DFT results

Task: estimate the r2SCAN meta-GGA result for an O atom (bonded to 2 Ga and 1 Zn; 2.89 Å from the defect) at an O vacancy holding two H (charge 0; as two H on metals; the missing O was bonded to 1 Ga and 2 Zn; nearest metals Zn at 1.5 Å, Zn at 2.7 Å, Zn at 2.8 Å, Zn at 3.5 Å and Ga at 3.5 Å) in amorphous InGaZnO4 (remark: such values missed their lab check; a learned potential made the glass; the structure isn't a minimum in HSE06; includes a lasting rearrangement of the glass).
Answer: ¹⁷O QCC (C_Q) 4.99 MHz and EFG asymmetry parameter η 0.61